compound; symmetry; method; remark; energy of mixing from MgGeP2 and CdGeP2 in the I-42d structure [meV/atom]
CdMgGe2P4; I-4, no. 82; PBEsol+D3(BJ); doubtful: it includes the strain energy of another functional's geometry; -1.134